{"formula": "Mn2NiZn", "sg": "P4/mmm", "xc": "PBEsol", "min. optical phonon freq. at Γ (imag. as negative) [1/cm]": 58.23}